DFT results

With r²SCAN+rVV10, we obtain for Ba₅SbP₂ (#140) a P 3p electron count per atom (filled states) of 5.0 and an occupied P 3p band center relative to the Fermi level of -2.16 eV.
With r²SCAN+U, we obtain for PuGeF6 (R-3m) a Pu 6d electron count per atom (filled states) of 1.1, an occupied Pu 6d band center relative to the valence band maximum of -4.63 eV, a Pu 5f electron count per atom (filled states) of 4.7, an occupied Pu 5f band center relative to the valence band maximum of -2.02 eV, a Ge 4s electron count per atom (filled states) of 1.8 and an occupied Ge 4s band center relative to the valence band maximum of -4.43 eV.